1. Ga3AlO6 (space group Cm), +1.5% uniaxial strain along [001]: GLLB-SC harmonic mean of the directional hole effective masses 3.687 m₀